formula	symmetry	functional	remark	highest zone-center phonon frequency [cm⁻¹]
CaCS3	R-3c	MACE-MPA-0 (machine-learned potential)	doubtful: it relaxed to a cell whose proportions differ from the given one's by over 8%; without LO-TO splitting	863